{"formula": "transition state of the gas-phase protolysis SiF2(CH3)(N(CH3)2) + HF → SiF3N(CH3)2 + CH4", "case": "singlet-state reaction", "xc": "ωB97X-D3(BJ)", "breaking silicon–carbon bond distance [angstrom]": 2.07, "MBO of the breaking Si–C bond": 0.72, "breaking hydrogen–fluorine bond distance [angstrom]": 1.19, "MBO of the breaking H–F bond": 0.39, "r_Si–F (forming bond) [angstrom]": 1.93, "Mayer's bond order for the nascent silicon-fluorine bond": 0.54}
{"formula": "transition state of the gas-phase reaction Ru(EtCp)(dmpd) + Si(NH2)4 → Ru(dmpd)(NH2) + Si(NH2)3(cyclo[C(CH2CH3)CHCHCHCH])", "case": "singlet path, step 1 of 2; second reactant: a molecular model of an amino group; surface modeled: silicon nitride; dmpd: 2,4-dimethylpentadienyl", "xc": "ωB97X-D3(BJ)", "remark": "another of the model's groups binds in the highest saddle, which may lie too low", "r(Si–C) for the bond made in the reaction [angstrom]": 2.07, "Si-C Mayer bond order (bond formed by the reaction)": 0.77}
{"formula": "gas-phase reaction MoOCl4 + Si(CH3)(OSiH3)3 → Mo(OSi(OSiH3)3)(CH3)Cl4", "case": "second reactant: a molecular model of a methyl; surface modeled: a low-k organosilicate", "xc": "ωB97X-D3(BJ)", "remark": "the new group bends back onto the metal, which a surface may not allow", "separation in the product of the silicon and carbon atoms whose bond was cleaved [angstrom]": 3.61, "Si–C Mayer bond order in the product (broken bond)": 0.00, "length of the new molybdenum–carbon bond in the reaction product [angstrom]": 2.12, "MBO of the newly formed Mo–C bond in the product": 1.08, "length of the new silicon–oxygen bond in the reaction product [angstrom]": 1.68, "MBO of the newly formed Si–O bond in the product": 0.89}
{"formula": "exchange reaction Si(OCH3)4(g) + Zn(C2H5)2(g) → Si(CH2CH3)(OCH3)3(g) + Zn(C2H5)(CH3O)(g)", "xc": "ωB97X-D3(BJ)", "interatomic distance R(Si-C) of the newly created bond in the first product [angstrom]": 1.85, "MBO of the newly formed Si–C bond in product 1": 1.12, "Hirshfeld charge of Si in the first product [e]": 0.51, "length of the new zinc–oxygen bond in the second reaction product [angstrom]": 1.78, "Mayer bond index for the Zn-O bond formed in the second product": 0.90, "q_Hirshfeld(Zn) in product 2 [e]": 0.55}
{"formula": "gas-phase proton-transfer reaction SiCl3CH3 + HCl → SiCl4 + CH4", "xc": "ωB97X-D3(BJ)", "Si–C bond distance (reacting bond, first reactant) [angstrom]": 1.84, "Si–C Mayer bond order in the first reactant (reacting bond)": 1.18, "net charge on the Si atom in reactant 1 by Hirshfeld partitioning [e]": 0.36, "d(H–Cl) of the reacting bond in the second reactant [angstrom]": 1.28, "second-reactant Mayer bond order for the H–Cl bond that undergoes reaction": 0.99}
{"formula": "an intermediate of the gas-phase silylation Mo(CH2CHCH2)Cp(CO)2 + Si2Cl6 → Mo(SiCl3)Cp(CO)2 + SiCl3CH2CHCH2", "case": "singlet, whose only reacting bonds are the old Mo-C and the new Mo-Si, off the path", "xc": "ωB97X-D3(BJ)", "r(Si–C) for the bond made in the reaction [angstrom]": 3.04, "Si-C Mayer bond order (bond formed by the reaction)": 0.00}
{"formula": "product complex of the gas-phase reaction Ru(dmpd)2 + SiH(NH2)3 → RuH(dmpd) + Si(NH2)3(CH(C(CH2)(CH3))2)", "case": "singlet; second reactant: a molecular model of a hydride on nitride; surface modeled: silicon nitride; dmpd: 2,4-dimethylpentadienyl", "xc": "ωB97X-D3(BJ)", "r(Si–C) for the bond made in the reaction [angstrom]": 1.88, "Si-C Mayer bond order (bond formed by the reaction)": 1.00}
{"formula": "fourth intermediate in the aqueous cleavage of the Si-C bond of SiF3-CH2SiH3 (a cluster model of SiC or SiCO) by NH2O⁻", "case": "3 further explicit waters, etchant at 1 mol/L, associative path; at this point: adduct", "xc": "B3LYP-D4/C-PCM", "Si–C_LG distance (LG: leaving group) [angstrom]": 1.930}
{"formula": "reactant complex of the gas-phase ligand exchange SiH(CH3)2(N(CH3)2) + BH3 → SiH2(CH3)(N(CH3)2) + BH2CH3", "case": "calculated as a singlet", "xc": "ωB97X-D3(BJ)", "Si-C bond length (bond that breaks during the reaction) [angstrom]": 1.85, "MBO of the Si–C bond that breaks in the reaction": 1.17, "B-H bond length (bond that breaks during the reaction) [angstrom]": 1.22, "MBO of the B–H bond that breaks in the reaction": 0.94, "r(Si–H) for the bond made in the reaction [angstrom]": 2.87, "Si-H Mayer bond order (bond formed by the reaction)": 0.00}
{"formula": "the gas-phase protolysis SiI(CH3)2(N(CH3)2) + HI → SiI2(CH3)(N(CH3)2) + CH4", "xc": "ωB97X-D3(BJ)", "Si–C bond distance (reacting bond, first reactant) [angstrom]": 1.86, "Si–C Mayer bond order in the first reactant (reacting bond)": 1.18, "net charge on the Si atom in reactant 1 by Hirshfeld partitioning [e]": 0.37, "d(H–I) of the reacting bond in the second reactant [angstrom]": 1.61, "second-reactant Mayer bond order for the H–I bond that undergoes reaction": 0.99}